DFT results

RuRh3In4 (space group R3) | r²SCAN+rVV10 | volume: 16.9 A^3/atom
VMoC2 (space group P63/mmc) | DFT-r2SCAN | maximum local magnetic moment: 0.63 Bohr magnetons | volume magnetization μ_0M: 0.00 T | magnitude of the spin polarisation of the Fermi-level density of states: 0.00 % | energy of the lowest non-ferromagnetic order relative to the ferromagnetic state: -13 meV per magnetic atom